Crystal; Symmetry; System; Theory; Remark; Result; observed
Sr2AlTaO6; P4/mmm; +1% biaxial strain in the (001) plane; DFT-PBEsol; -; "cell parameter a 3.963 Å; unit-cell parameter c 7.747 Å; theoretical density 6.539 g/cm³; average nearest-neighbor distance 2.083 Å; d_min(Ta–first shell) 1.952 Å; longest Ta bond length in the first coordination shell 1.982 Å"; -
Co2FeNi; Cmmm; -; DFT-PBEsol; -; "N(E) within ~0.2 eV of E_F 0.919 states/eV per atom; mean magnitude of the group velocity on the Fermi surface 2.972 10⁵ m/s; spin polarization near the Fermi level -67.60 %; largest atomic spin magnetic moment 2.596 μ_B"; -
CdPbSe2; R-3m; -; DFT (LDA); -; "Voigt–Reuss–Hill shear modulus 29.50 GPa; VRH Young's modulus 77.48 GPa; elastic stiffness constant C11 106.6 GPa; elastic stiffness constant C12 48.27 GPa; elastic stiffness constant C13 54.65 GPa"; -
Co3Ge2SiW3; P-62m; -; PET-OMat-S (machine-learned potential); without LO-TO splitting; highest Γ-point phonon frequency 392 cm^-1; -
B4SnZn; Pmmm; -; DFT-PBEsol; -; longest Sn bond length in the first coordination shell 2.616 Å; -
Fe2NiPt; I4/mmm; -; DFT-PBE; -; magnetic moment per atom 1.7 μB/atom; -
O2Sn; P2_1/c; cell parameters taken from TiO2; mBJ; -; theoretical E_g^dir 4.016 eV; unstrained O2Sn (tetragonal, P42/mnm): band gap 3.6 eV
Al5Nb; P6_322; +1.6% strain along the [0001] axis, no transverse cell relaxation; DFT-PBE; doubtful: the average over energy may be far from the value at the Fermi level itself, and can even change the other way; N(E) within ~0.4 eV of E_F 0.511 states/eV per atom; -
RhCo3; R-3m; -; DFT-PBE; -; magnetic moment per atom 1.4 μB/atom; -
zinc-blende GaN; F-43m; +1.5% biaxial strain in the (001) plane; DFT-PBE; -; "ΔE vs. the undeformed cell 3.964 meV/atom; mean in-plane stress (negative in compression) 3.545 GPa"; -
O3SnZn; C2/m; [001] axis strained uniaxially by +3%; rigid-ion Morse (force field); -; volume per atom 12 A^3/atom; -
AlAsGa2P2; P3m1; at 2 GPa; HSE06@PBE; -; theoretical energy band gap 2.1 eV; -
K2Sb2ZrS6; P-3; -; DFT-PBEsol; doubtful; harmonic mean of the directional hole effective masses 0.467 m_e; -
I2Mn; C2/m; [010] axis strained uniaxially by +1.6%; rev-vdW-DF2; -; "cell parameter a 7.079 Å; unit-cell edge length b 4.150 Å; unit-cell parameter c 6.720 Å; theoretical density 5.194 g/cm³; average nearest-neighbor distance 2.884 Å; d_min(Mn–first shell) 2.884 Å"; unstrained I2Mn (P-3m1): density 5.01 g/cm³
Ga3InSSe3; P3m1; [0001] axis strained uniaxially by +0.5%; DFT (LDA); -; theoretical E_g^dir 0.808 eV; -
wurtzite MgO; P6_3mc; at 6 GPa; DFT-PBEsol; -; dilatation ΔV/V -10.33 %; -
Zr4N4SO; Cm; -; SevenNet-0+D3(BJ) (machine-learned potential); -; E_form -1.8 eV atom⁻¹; -
HgPbSSe; P3m1; at 2 GPa; DFT-PBEsol; -; theoretical E_g^dir 0.220 eV; -
BaCaO6Ti2; P4mm; -; rigid-ion Morse (force field); doubtful: it relaxed to a cell whose proportions differ from the given one's by over 8%; lowest optical-branch frequency at the BZ center (negative for an imaginary mode) 87.93 cm^-1; -
AgAsBr2Sn2; P-6m2; -; DFT-PBEsol; -; E_form -0.3 eV atom⁻¹; -
HfO4Sn; P-4m2; -; HSE06+D3(BJ); -; theoretical E_g^dir 3.633 eV; -
CoGe3Pt3Si; Pm; -; revTPSS; -; N(E) within ~0.2 eV of E_F 0.305 states/eV per atom; -
AlGaN8Y6; P3m1; cell parameters taken from In6GaAlN8; DFT-PBE; -; electron band mass 0.44 m_e; -
ordered Ga0.5Al0.5P; R3m; +1.2% [0001]/[1-100] shear strain; GLLB-SC; -; harmonic mean of the directional hole effective masses 0.344 m_e; -